At the r2SCAN meta-GGA level, AlPtCu$_2$ (F$\bar{4}$3m, no. 216) shows a mean atoms-in-molecules (AIM) charge on Cu of -0.01 e, a mean atoms-in-molecules (AIM) charge on Pt of -1.98 e and a mean atoms-in-molecules (AIM) charge on Al of 2.00 e.

At the r2SCAN+U level, TiMnBa$_2$O$_6$ (Fm$\bar{3}$m, no. 225) shows a mean atoms-in-molecules (AIM) charge on Ba of 1.57 e, a mean atoms-in-molecules (AIM) charge on Mn of 2.00 e, a mean atoms-in-molecules (AIM) charge on Ti of 2.33 e and a mean atoms-in-molecules (AIM) charge on O of -1.25 e.

According to r2SCAN meta-GGA, Nb$_2$MnCaN$_4$ (Cmcm, no. 63) has a mean atoms-in-molecules (AIM) charge on Ca of 1.48 e, a mean atoms-in-molecules (AIM) charge on Mn of 1.10 e, a mean atoms-in-molecules (AIM) charge on Nb of 2.05 e and a mean atoms-in-molecules (AIM) charge on N of -1.67 e.

At the r2SCAN+U level, RhMnO$_4$ (Cmmm, no. 65) shows a mean atoms-in-molecules (AIM) charge on Mn of 2.04 e, a mean atoms-in-molecules (AIM) charge on Rh of 1.73 e and a mean atoms-in-molecules (AIM) charge on O of -0.94 e.

At the r2SCAN meta-GGA level, Mg5Ga2Al (P63/mmc) shows a mean atoms-in-molecules (AIM) charge on Mg of 1.41 e, a mean atoms-in-molecules (AIM) charge on Ga of -2.66 e and a mean atoms-in-molecules (AIM) charge on Al of -1.73 e.

According to r2SCAN meta-GGA, Ta2TeO8 (C2/m) has a mean atoms-in-molecules (AIM) charge on Ta of 2.99 e, a mean atoms-in-molecules (AIM) charge on Te of 3.65 e and a mean atoms-in-molecules (AIM) charge on O of -1.20 e.

At the r2SCAN meta-GGA level, Sn$_4$Pt$_2$Ru (R$\bar{3}$m, no. 166) shows a mean atoms-in-molecules (AIM) charge on Ru of -0.50 e, a mean atoms-in-molecules (AIM) charge on Pt of -1.15 e and a mean atoms-in-molecules (AIM) charge on Sn of 0.70 e.

At the r2SCAN meta-GGA level, Sc4SnBiN (Cmcm) shows a mean atoms-in-molecules (AIM) charge on Sc of 1.48 e, a mean atoms-in-molecules (AIM) charge on Sn of -2.09 e, a mean atoms-in-molecules (AIM) charge on Bi of -1.83 e and a mean atoms-in-molecules (AIM) charge on N of -2.02 e.